First-principles data

Ba2CuRh (R3m) by r²SCAN+rVV10 → calculated band gap Eg 0.00 eV
RaMgBiH (P3m1) by HSE06 → calculated Eg^dir 2.17 eV, bandgap calculated with spin–orbit coupling (SOC) 1.43 eV, calculated lowest direct bandgap including spin-orbit interaction 1.68 eV